Task: estimate the DFT (r2SCAN) result for the (310) surface of Mn3Si in Pm-3n.
Answer: E_surf 1.57 J m-2

Q: What does DFT (r2SCAN) give for hexagonal InGe₃N₃ in P6₃/m, no. 176?
A: The formation energy from the elements is 0.09 eV/atom.

Q: What does G0W0@HSE06 with spin-orbit coupling give for rhombohedral GeSb₄Se₄ in R-3m, no. 166 (start: HSE06)?
A: The energy margin of the class assignment at the G0W0 level is 0.01 eV and the E_inv (G0W0, negative for inverted bands) is 0.01 eV.

Task: estimate the r2SCAN+U result for LaMnRhO4 in P-1.
Answer: atomic volume 12.6 Å³ per atom